First-principles data

With r²SCAN, we obtain for CaNi2CuIn2 [#191] an E_form of -0.23 eV/atom. Calculations on cobalt tellurite [#148] with r²SCAN+U yield an E_form of -1.23 eV/atom. With r²SCAN, we obtain for nickel polonide [#194] an E_form of 0.04 eV/atom. Calculations on Bi2S3 [Pnma] with GGA-PBEsol yield a mass density of 7.34 g/cm³. As measured, it has a density of 6.8 g/cm³ (bismuthinite, specific gravity of mineral). With r²SCAN, we obtain for RbMgBe2F7 [R-3m] a net magnetic moment μ of 0.00 μB/atom. Calculations on Si2Te3I2 [#12] with r²SCAN+D4 yield a calculated smallest valence-to-conduction band separation at the same k-point of 1.01 eV. Calculations on potassium triiodide [#166] with GGA-PBE yield a mass density of 2.77 g/cm³, an energy above the convex hull of competing phases of 2 meV per atom and an E_coh of 1.96 eV/atom. Calculations on 4H-ZnS [P63mc] with r²SCANh yield a calculated VBM–CBM gap of 3.41 eV. Experimentally, ZnS (P63mc) has a band gap of 3.85 eV (4H). Calculations on Li5IO6 [#12] with GGA-PBE yield a mean atomic volume of 9.3 Å^3/atom. With r²SCAN, we obtain for CsSH [Pmc21] a net magnetic moment μ of 0.00 μB/atom. With GGA-PBE, we obtain for rock-salt zirconium monosulfide a net magnetic moment μ of 0.00 μB/atom. Calculations on BeSiF6 [#44] with r²SCAN0 yield a calculated smallest valence-to-conduction band separation at the same k-point of 11.05 eV, a mass density of 2.82 g/cm³ and an energy above the convex hull of competing phases of 89 meV per atom.